DFT results

Li3Cr2MoO6 (C2/m) by r2SCAN (remark: doubtful) -> highest zone-centre vibration of the computed cell 592.3 cm⁻¹, largest spin moment on one atom 2.458 μB
Sr2LaFe2RuO9 (P-3m1) by MACE-MPA-0 (machine-learned potential) -> highest zone-centre vibration of the computed cell 670.9 cm⁻¹